| Compound | Symmetry | Theory | Remark | Lowest zone-center optical phonon frequency (negative if imaginary) [cm⁻¹] |
|---|---|---|---|---|
| C48H20Cl4 | #2 | PET-MAD-S 1.6+D3(BJ) (machine-learned potential) | doubtful: the cell isn't fully relaxed | 38.54 |